DFT results

We ran r²SCAN on Hf$_{7}$NbIn$_{4}$ in Cm and found that its bulk modulus is 115 GPa. When a neutral Ag vacancy (site 2 of 2) in AgSAsO in P21 (32-atom cell, from the pure elements) is calculated with PET-OMAD-S (machine-learned potential), the E$_{f}$ is 0.5 eV. When Pt at the Zn position in rock-salt zinc monoxide in Fm$\bar{3}$m (1 of 27 replaced) is calculated with vdW-DF-cx (remark: doubtful: it includes the strain energy of another functional's geometry), the energy of substitution is 4.2 eV. We ran AM05 on the (110) surface of Nb$_{5}$CrMn$_{4}$ in P4/mmm (film thickness 8.6 Å) and found that its work function φ is 4.2 eV. When Zn at the Al position (next to 6 Al, 3 Cu and 3 Ti) in Ti$_{2}$CuAl in P3m1 (1 of 8 replaced) is calculated with r²SCAN, the energy of substitution is 0.4 eV. We ran MACE-MPA-0 (machine-learned potential) on V$_{4}$MoPt$_{5}$ in P4/mmm and found that its elastic tensor component C$_{44}$ is 151.8 GPa, its ν$_{H}$ is 0.283, its longitudinal acoustic velocity (polycrystalline average) is 5.349 km s⁻¹, its isotropic aggregate V$_{S}$ is 2.942 km s⁻¹ and its elastic Debye temperature θ$_{D}$ is 400.3 K. We ran HSE on neutral antisite Ni on the Cu sublattice (site 2 of 2) in Ti$_{2}$IrNiCu$_{2}$Al$_{2}$ in P$\bar{4}$m2 (32-atom host supercell, chemical potentials taken from the elemental phases) (remark: doubtful: it includes the strain energy of another functional's geometry) and found that its E$_{f}$ is -0.5 eV. When Hf at the W position in wolframite-type nickel tungsten oxide (1 of 4 replaced) is calculated with BEEF-vdW (remark: not the ground state), the total magnetization of the cell is 6 μB and the maximum local spin moment is 1.402 μB. We ran rev-vdW-DF2 on a (110) film of TaNbVW (about 11 Å thick, with Hf for the outermost Nb) and found that its D(E) averaged from about 0.2 eV below to about 0.2 eV above E$_{F}$ is 1.296 states/eV per atom. We ran r²SCAN on a neutral F vacancy in CuSbF6 in Fm-3m (32-atom cell) and found that its average outward breathing displacement of the defect's nearest neighbours is -0.005 Å and its maximum host-atom displacement is 0.285 Å. We ran PET-OMAD-S (machine-learned potential) on ordered Mo$_{1.5}$W$_{0.5}$OsTe$_{4}$ in P1 and found that its bulk modulus is 45 GPa. When P at the S position in dititanium trisulfide in R$\bar{3}$ (1 of 18 replaced) is calculated with LDA, the D(E) averaged from about 0.4 eV below to about 0.4 eV above E$_{F}$ is 0.639 states/eV per atom.